Calculations on an ordered monolayer of the phosphonic acid C11H25O4P (R-PO(OH)2 → RPO3H* + ½ H2, R = 11-hydroxyundecyl) on unmodified cobalt (0001) (4.76 molecules per square nanometre, with 1 in the computational cell) with optB88-vdW on rev-vdW-DF2 geometries (remark: this kind of calculation missed its lab check; such changes were mostly too negative; noisy by about 0.05 eV) yield a change in work function on coating of -1.22 eV.
Calculations on an ordered monolayer of the phosphonic acid C11H23O3P (R-PO(OH)2 → RPO3H* + H*, R = undec-10-enyl, H* on a surface anion) on pristine (111) face of Cu<sub>2</sub>O (4.84 molecules per square nanometre, with 3 in the computational cell) with optB88-vdW on rev-vdW-DF2 geometries (remark: this kind of calculation missed its lab check; such changes were mostly too negative; a non-stoichiometric surface may be more stable; not every molecule is bonded to the surface; protons moved, so the layer isn't quite the equation's product; includes a rearrangement of the surface) yield a change in work function on coating (the step in the vacuum level, with no band bending) of -0.80 eV.
With rev-vdW-DF2, we obtain for an ordered monolayer of the carboxylic acid C7H6O2 (R-COOH → RCOO* + ½ H2, R = phenyl) on unmodified tungsten (110) (4.04 molecules per square nanometre, with 2 in the computational cell) (remark: this kind of calculation missed its lab check; such changes were mostly too negative) a change in work function on coating of -2.00 eV.
Calculations on an ordered monolayer of the sulfonic acid C12H26O3S (R-SO3H → RSO3* + H*, R = dodecyl, H* on a surface anion) on bare m-HfO<sub>2</sub>(001) surface (3.79 molecules per square nanometre, with 1 in the computational cell) with BEEF-vdW on rev-vdW-DF2 geometries (remark: this kind of calculation missed its lab check; such changes were mostly too negative) yield a change in work function on coating (the step in the vacuum level, with no band bending) of -1.21 eV.
Calculations on an ordered monolayer of the alcohol C8H18O (R-OH → RO* + ½ H2, R = octyl) on bare Ru(0001) (4.54 molecules per nm², 2 per cell) with rev-vdW-DF2 (remark: this kind of calculation missed its lab check; such changes were mostly too negative) yield a change in work function on coating of -1.71 eV.
Calculations on an ordered monolayer of the carboxylic acid C12H24O2 (R-COOH → RCOO* + H*, R = undecyl, H* on a surface anion) on bare monoclinic WO3(001) (1.84 molecules per nm², 1 per cell) with r²SCAN+rVV10 on rev-vdW-DF2 geometries (remark: this kind of calculation missed its lab check; such changes were mostly too negative; protons moved, so the layer isn't quite the equation's product) yield a change in work function on coating (the step in the vacuum level, with no band bending) of -1.31 eV.
Calculations on an ordered monolayer of the carboxylic acid C12H25NO2 (R-COOH → RCOO* + ½ H2, R = 11-aminoundecyl) on unmodified copper (111) (5.21 molecules per square nanometre, with 2 in the computational cell) with r²SCAN+rVV10 on rev-vdW-DF2 geometries (remark: this kind of calculation missed its lab check; such changes were mostly too negative) yield a change in work function on coating of -0.73 eV.
Calculations on an ordered monolayer of the sulfonic acid C12H26O3S (R-SO3H → RSO3* + H*, R = dodecyl, H* on a surface anion) on bare anatase TiO2(101) (5.17 molecules per nm², 2 per cell) with rev-vdW-DF2 (remark: this kind of calculation missed its lab check; such changes were mostly too negative) yield a change in work function on coating (the step in the vacuum level, with no band bending) of -0.89 eV.